Task: estimate the HSE06 result for Sn_In in Hf3Rh2In3 in P31m, no. 157 (substitution level 1/18).
Answer: substitution energy E_sub -0.16 eV

Q: What does SevenNet-l3i5 (machine-learned potential) give for the (001) facet of Pd6Au2Ag in C2/m, no. 12 (film thickness 7.9 Å)?
A: The surface energy is 1.59 J m⁻².

Task: estimate the OFR2 result for La_Ba in BaYB12 in Fm-3m, no. 225 (substitution level 1/4).
Answer: substitution energy E_sub -0.67 eV

Task: estimate the HISS result for YAuBi2 in P4/mmm, no. 123.
Answer: electronic DOS in a window of about ±0.4 eV centered on the Fermi energy 0.392 states/eV per atom

Task: estimate the rVV10 result for Br substituting for Se (site 6 of 8) in HfZrTa2Se8 in Cm (1 in 16).
Answer: electronic DOS in a window of about ±0.4 eV centered on the Fermi energy 0.423 states/eV per atom

Task: estimate the LDA result for the (100) facet of CaNiPN in P4/nmm, no. 129 (film thickness 7.2 Å) (remark: doubtful: it includes the strain energy of another functional's geometry).
Answer: surface energy 1.55 J m⁻²

Q: What does PBEsol give for the (101) surface of Fe5Al4Si in P4/mmm (11.0 Å film)?
A: The WF is 4.14 eV.

Task: estimate the LDA result for Sb_Ge in Sc2GeTe in P63/mmc, no. 194 (substitution level 1/8) (remark: doubtful: it includes the strain energy of another functional's geometry).
Answer: substitution energy E_sub -0.37 eV

Q: What does PBEsol give for In2ScPd3 in P4/mmm, no. 123?
A: The calculated energy band gap is 0.00 eV.

Task: estimate the r2SCAN-L result for I_Br^0 in KIBr2 in R-3m, no. 166 (28-atom supercell, elemental reference states) (remark: doubtful: it includes the strain energy of another functional's geometry).
Answer: formation enthalpy 0.32 eV

Task: estimate the PET-OMAD-S (machine-learned potential) result for a neutral Ir-on-Mg antisite (next to 2 Ir and 7 Mg) in Mg6Ir in Cmcm (42-atom cell, Ir-rich).
Answer: formation enthalpy 0.57 eV

Q: What does PBEsol give for NaDySe2 in R-3m, no. 166?
A: The lattice constant a is 4.087 angstrom, the unit-cell parameter c is 20.66 angstrom, the volumetric mass density is 5.725 g/cm3, the nearest-neighbor distance averaged over all atoms is 2.882 angstrom and the minimum distance between any two atoms is 2.842 angstrom.
As measured, it has a = 4.124, c = 20.83 Å (α-NaFeO2 type, hexagonal axes).

Q: What does PBEsol+DMFT give for Ruddlesden–Popper Sr3V2O7 in I4/mmm, no. 139?
A: The largest long-lived d-shell local moment in the paramagnetic state is 0.426 μ_B and the maximum short-time (τ = 0) d-shell moment is 1.574 μ_B.

Q: What does HSE06 give for ZrNi3Ge2 in P63/mmc?
A: The electronic DOS in a window of about ±0.4 eV centered on the Fermi energy is 0.447 states/eV per atom.

Q: What does BEEF-vdW give for Ir2NiO6 in P42/mnm, no. 136?
A: The magnetic moment per atom is 0.16 μB/atom.

Q: What does rVV10 give for TiSn2PtSe8 in P1?
A: The lattice constant a is 3.835 angstrom, the cell length b is 6.737 angstrom and the unit-cell parameter c is 12.09 angstrom.